Simulation summary

Within EAM (force field), WPt4Ag3 in I4/mmm is found to have an incompressibility of 169 GPa. Within r2SCAN, Ni2AgCu3 in #123 is found to have an incompressibility of 163 GPa. Within r2SCAN, Sc5Bi4S in #139 is found to have an incompressibility of 66 GPa. Within LDA, MnGeCl4 in #12 is found to have an incompressibility of 27 GPa. Sr2CdZnO2Te2 in #156 was studied in PBEsol, where its incompressibility equals 50 GPa. Ba5YN6 in #12 was studied in MACE-MPA-0 (machine-learned potential), where its incompressibility equals 52 GPa. Within PET-OMat-S (machine-learned potential), Co2PtAl4 in #160 (R3m-ordered, unlike-pair fraction 75%) is found to have an incompressibility of 147 GPa. Within PET-MAD-S 1.6 (machine-learned potential), Nb4N3 in #166 is found to have an incompressibility of 181 GPa. Within GFN1-xTB (tight binding), Ti2S in #194 is found to have an incompressibility of 84 GPa. LuCu6Se8 in #225 was studied in PBEsol, where its incompressibility equals 61 GPa. Pt7Ag4 in #12 was studied in SevenNet-l3i5 (machine-learned potential), where its incompressibility equals 179 GPa. Within SevenNet-l3i5 (machine-learned potential), CoNi3GeSi3 in #146 is found to have an incompressibility of 166 GPa. KLaSn2O6 in P4/mmm was studied in vdW-DF-cx, where its incompressibility equals 148 GPa. Within LDA, MnWN2 in P63/mmc is found to have an incompressibility of 330 GPa. CaCd2SSe2 in #44 was studied in HSE06, where its incompressibility equals 47 GPa. Within r2SCAN, rock-salt indium monoarsenide in #225 is found to have an incompressibility of 72 GPa. In the lab, it shows a bulk modulus of 40.6 GPa (6-coordinate, high-pressure phase). Within PBEsol, CdZrN2 in #141 (remark: doubtful: two programs disagree under PBEsol) is found to have an incompressibility of 183 GPa. Within MACE-MPA-0 (machine-learned potential), GaSiO3 in P-31m is found to have an incompressibility of 139 GPa. fcc zirconium was studied in HSE06, where its incompressibility equals 89 GPa. In experiments on Zr (P63/mmc), the bulk modulus is 89.8 GPa. Within PET-OMat-S (machine-learned potential), HfFe2Al in Pm-3m is found to have an incompressibility of 153 GPa. Within PET-OMat-S (machine-learned potential), BaBe2CdB2O6F2 in #147 is found to have an incompressibility of 83 GPa. WFe3Ni4 in #139 was studied in MACE-MPA-0 (machine-learned potential), where its incompressibility equals 214 GPa. Within MACE-MPA-0 (machine-learned potential), Y5C in #166 is found to have an incompressibility of 49 GPa. MgCd2ZnS4 in #111 (in the unit cell of MgCd2ZnSe4) was studied in GAM, where its incompressibility equals 23 GPa. Sc2BiS in #166 was studied in LDA, where its incompressibility equals 92 GPa. Mn3Cr5 in #229 was studied in PET-OMat-S (machine-learned potential), where its incompressibility equals 191 GPa. Within r2SCAN, Ba2Lu2O5 in #123 is found to have an incompressibility of 105 GPa. Ga4Al4P5As3 in #25 was studied in PBEsol, where its incompressibility equals 80 GPa. V7Ir in #229 was studied in PET-OMAD-S (machine-learned potential), where its incompressibility equals 204 GPa. LiSr2AgP2 in #187 was studied in SevenNet-0 (machine-learned potential), where its incompressibility equals 50 GPa. Within PBEsol, YAgCuIn in #216 is found to have an incompressibility of 93 GPa. Sc4CoAu2Ga in #166 was studied in PBEsol, where its incompressibility equals 112 GPa.